DFT results

LAK on r2SCAN geometries run on amorphous InGaZnO₄ quenched at 270 K/ps, O atom (bonded to 2 In and 1 Zn; 2.77 Å from the defect) at an O vacancy holding one H (charge +1; as H on metal; the missing O was bonded to 2 In and 1 Ga; nearest metals Ga at 1.9 Å, In at 2.3 Å, In at 2.6 Å, Zn at 2.8 Å and In at 3.1 Å) (remark: such values missed their lab check; a learned potential made the glass) finished: ¹⁷O NMR quadrupolar coupling parameter C_Q = 5.37 MHz